Task: estimate the DFT (r2SCAN) result for beta-pyrochlore KOs₂O₆.
Answer: strain at the best simple match to SrTiO3(111) that keeps its symmetry 22.55 %

Task: estimate the DFT (r2SCAN) result for rhombohedral PbRe₂O₆ (space group R3̄m).
Answer: strain at the best simple match to SrTiO3(111) that keeps its symmetry 5.67 %